* FePt5 (P-62m, no. 189), (10-10) facet, 12.4 Å film: HSE (remark: doubtful: it includes the strain energy of another functional's geometry) surface energy σ 2.09 J m⁻²
* AlB2-type vanadium diboride (P6/mmm, no. 191), (10-11) facet, 7.8 Å film: r²SCAN surface energy σ 2.19 J m⁻²
* Pb6Se5Te (C2/m, no. 12), (0 1 0) facet, 19.6 Å film: DFT-LDA (remark: doubtful: it includes the strain energy of another functional's geometry) surface energy σ 0.56 J m⁻²
* Ir2In5 (C2/c, no. 15), (0 0 1) facet, 3.8 Å film: HSE (remark: doubtful: it includes the strain energy of another functional's geometry) surface energy σ 1.00 J m⁻²
* MnRu5Al4 (P4/mmm, no. 123), (1 1 0) facet, 4.2 Å film: r²SCAN (remark: doubtful: it includes the strain energy of another functional's geometry) surface energy σ 2.51 J m⁻²
* LaPtAuSi2 (P4/nmm), (100) surface, 8.6 Å film: SCAN+rVV10 (remark: doubtful: it includes the strain energy of another functional's geometry) surface energy σ 1.61 J m⁻²
* TiPo (P6_3/mmc, no. 194), (10-10) facet, 12.9 Å film: LDA (VWN) (remark: doubtful: it includes the strain energy of another functional's geometry) surface energy σ 0.56 J m⁻²
* Mo2Sb3 (C2/m, no. 12), (1 0 0) facet, 11.8 Å film: MACE-MPA-0 (machine-learned potential) surface energy σ 0.59 J m⁻²
* CaNb2O6 (C2/m), (010) surface, 3.8 Å film: MACE-MPA-0 (machine-learned potential) surface energy σ 0.71 J m⁻²
* SrMgSe2 (R-3m, no. 166), (11-20) facet, 10.3 Å film: DFT-LDA (remark: doubtful: it includes the strain energy of another functional's geometry) surface energy σ 0.81 J m⁻²
* NiPtO3 (R-3, no. 148), (11-20) facet, 5.1 Å film: AM05 (remark: not the ground state; doubtful: it includes the strain energy of another functional's geometry) surface energy σ 1.30 J m⁻²
* RuPt2Au (R-3m), (11-20) surface, 6.9 Å film: SOGGA (remark: doubtful: it includes the strain energy of another functional's geometry) surface energy σ 2.41 J m⁻²
* SrAsH (P2_1/m, no. 11), (1 1 0) facet, 6.3 Å film: r²SCAN+D3(BJ)+SOC (remark: doubtful: it includes the strain energy of another functional's geometry) surface energy σ 0.47 J m⁻²
* ZnInNO (Pca21), (100) surface, 14.7 Å film: GGA-PBEsol surface energy σ 1.16 J m⁻²
* CsK2At3 (P-3m1, no. 164), (10-10) facet, 18.1 Å film: DFT-LDA (remark: doubtful: it includes the strain energy of another functional's geometry) surface energy σ 0.27 J m⁻²
* Pd8AuIn2 (C2/m, no. 12), (0 0 1) facet, 12.1 Å film: r²SCAN surface energy σ 1.50 J m⁻²
* CoAg2Cu3 (P-3m1, no. 164), (10-10) facet, 9.2 Å film: PBEsol+SOC (remark: doubtful: it includes the strain energy of another functional's geometry) surface energy σ 1.28 J m⁻²
* LaPt3Al2 (Cmcm, no. 63), (1 1 0) facet, 6.3 Å film: SCAN+rVV10 (remark: doubtful: it includes the strain energy of another functional's geometry) surface energy σ 1.81 J m⁻²
* RuCu (P-6m2, no. 187), (11-20) facet, 7.8 Å film: r²SCAN+rVV10 (remark: doubtful: it includes the strain energy of another functional's geometry) surface energy σ 2.51 J m⁻²
* La2Zn3Al6 (P-62m), (10-10) surface, 13.4 Å film: r²SCAN+SOC surface energy σ 1.35 J m⁻²
* Mn5Fe2Ni3 (Cmmm, no. 65), (1 1 0) facet, 6.9 Å film: r²SCAN (remark: doubtful: this method may have relaxed the cell to another structure than the given one) surface energy σ 2.28 J m⁻²
* VNi5 (Cmmm, no. 65), (1 0 0) facet, 7.0 Å film: HSE (remark: doubtful: it includes the strain energy of another functional's geometry) surface energy σ 2.54 J m⁻²
* Hf2NiSi2 (C2/m, no. 12), (0 1 0) facet, 3.8 Å film: r²SCAN+rVV10 surface energy σ 2.66 J m⁻²
* HfPtGe (Pnma, no. 62), (0 0 1) facet, 19.1 Å film: WC (remark: doubtful: it includes the strain energy of another functional's geometry) surface energy σ 2.37 J m⁻²
* TiTcCoSn (F-43m, no. 216), (1 1 0) facet, 8.7 Å film: GGA-PBEsol surface energy σ 2.14 J m⁻²
* BaZn2Si2 (I4/mmm, no. 139), (1 0 0) facet, 4.4 Å film: HISS+SOC (remark: doubtful: it includes the strain energy of another functional's geometry) surface energy σ 0.84 J m⁻²
* Cu2GaAsSe4 (I-42m, no. 121), (1 0 0) facet, 11.4 Å film: PET-OMat-S (machine-learned potential) surface energy σ 0.49 J m⁻²
* V5Ru2 (C2/m, no. 12), (1 0 0) facet, 9.3 Å film: GGA-PBEsol surface energy σ 3.43 J m⁻²
* orthorhombic-II hafnium oxide, (0 1 0) facet, 6.6 Å film: r²SCAN+rVV10 (remark: doubtful) surface energy σ 1.42 J m⁻²
* Hf3NbCN2 (I4mm), (100) surface, 4.5 Å film: HSE (remark: doubtful: it includes the strain energy of another functional's geometry) surface energy σ 1.67 J m⁻²
* Nb5WMn4 (P4/mmm, no. 123), (1 1 0) facet, 8.7 Å film: SevenNet-0 (machine-learned potential) surface energy σ 2.39 J m⁻²
* La2PdAl6 (P-3m1, no. 164), (10-10) facet, 21.0 Å film: DFT-LDA (remark: doubtful: it includes the strain energy of another functional's geometry) surface energy σ 1.14 J m⁻²